DFT results

When gaseous AlH2(vinyl)⁻ (doublet, anion of: dihydrido(vinyl)aluminium) is calculated with ωB97X-D3(BJ), the Hirshfeld atomic charge of Al is -0.09 e, the Hirshfeld charge of each terminal hydrogen attached directly to the central aluminum is -0.24 e, the Hirshfeld (stockholder) charge on the ethenyl ligand is -0.44 e, the Hirshfeld spin density on Al is 0.79, the spin population (Hirshfeld) of each terminal hydrogen attached to the central aluminum is 0.04 and the spin population on the CH=CH2 group (Hirshfeld) is 0.13.
We ran ωB97X-D3(BJ) on gaseous AlCl(NH2) (name: amidochloroaluminium) and found that its Hirshfeld atomic charge of Al is 0.41 e, its Hirshfeld atomic charge of Cl is -0.23 e, its amido ligand charge (Hirshfeld) is -0.17 e, its Hirshfeld spin density on Al is 0.83, its Hirshfeld spin density on Cl is 0.09 and its amido ligand spin population (Hirshfeld) is 0.08.
We ran ωB97X-D3(BJ) on gaseous AlMe(OH2) (name: aqua(methyl)aluminium) and found that its Hirshfeld atomic charge of Al is 0.08 e, its net Hirshfeld charge on the Me ligand is -0.28 e and its Hirshfeld charge on the aqua ligand is 0.21 e.
When gaseous AlH2(OtBu)⁺ (doublet, cation of: (tert-butoxo)dihydridoaluminium) is calculated with ωB97X-D3(BJ), the Hirshfeld atomic charge of Al is 0.70 e, the Hirshfeld charge of each terminal hydrogen attached directly to the central aluminum is -0.10 e, the OtBu Hirshfeld charge is 0.51 e, the Hirshfeld spin density on Al is 0.02, the spin population (Hirshfeld) of each terminal hydrogen attached to the central aluminum is 0.02 and the Hirshfeld spin on the OC(CH3)3 fragment is 0.94.